Q: What does a calculation of effective masses (r2SCAN on HSE06's structure, without spin-orbit coupling) give for PbB₂Se₄ (I422)?
A: The DOS effective mass of electrons mde is 1.64 mₑ, the hole DOS mass is 1.57 mₑ, the direction-averaged hole mass is 0.52 mₑ, the minimum CB to CB+1 separation ΔE_min around the CBM is 0.33 eV, the minimum directional electron effective mass is 0.38 mₑ and the largest principal value of the conduction-band effective mass tensor is 1.26 mₑ.

Q: What does Meep, on r2SCAN give for Ti₃ON (R3c)?
A: The wire-grid polarizer extinction ratio at 248 nm is 22.2 dB and the wire-grid transmittance T at λ = 248 nm is 45 %.

Task: estimate the r2SCAN, for the best-conducting or the mean polarisation result for Ca₄LaTe₅ (I4/m).
Answer: photon energy for an interband contribution of 1 to the imaginary permittivity (light polarized along the best-conducting direction or polarization-averaged) 0.45 eV and lowest plasmon energy ħω_p (highest-conductivity or averaged polarization) 0.98 eV

Q: What does HSE06 give for CaBeO2 (P3121)?
A: The κL along the highest-κL direction (BTE, HSE06, 300 K) is 10.16 W m⁻¹ K⁻¹ and the HSE06 isotope effect P = κ_pure/κ_nat − 1 on the lattice thermal conductivity at 300 K is 0.77 %.

Q: What does r2SCAN give for NaAg₂In₅ (Immm)?
A: The calculated Eg is 0.00 eV.

Task: estimate the r2SCAN result for Rb₂PbCl₆ (Fm-3m).
Answer: calculated density 3.60 g cm⁻³, decomposition energy ΔEd (compound minus competing phases) -46 meV/atom and atomisation energy per atom 2.91 eV per atom

Q: What does r2SCAN with independent particles and r2SCANh's gap, where absorption reaches 1 per μm give for Pb3SnTe4 (P4/mmm) (gap: own, wavelength: 589, thickness: 500)?
A: The threshold energy hν for an absorption coefficient of 1 per micron is 1.11 eV.

Q: What does r2SCAN+rVV10 give for Pb₅Se₆ (C2/m)?
A: The atomic volume is 29.3 Å³ per atom.

Task: estimate the r2SCAN result for a (331) slab of Ti₃Ga₃C (Fd-3m).
Answer: surface energy per unit area 1.58 J/m2

Task: estimate the r2SCAN result for Li₂HfO₃ (Cmmm).
Answer: modulus of rigidity (G) 48 GPa and Young's modulus E 128 GPa

Task: estimate the r2SCAN result for Ti₄AsN₃ (P6₃/mmc).
Answer: width of the photon-energy range with indefinite permittivity 0.00 eV, metric chroma (C*) 10, CIELAB L* 85, redness (a*) -1, b* value 10 and lowest of the three principal plasma energies 2.76 eV

Task: estimate the Boltzmann equation in PET-MAD, on a structure that the potential relaxed and DFT didn't result for Ga4TiO8 (C2/m) (temperature: 300, grain: 20).
Answer: direction-averaged κL for 20 nm grains at 300 K from the phonon BTE with an MLIP 4.04 W m⁻¹ K⁻¹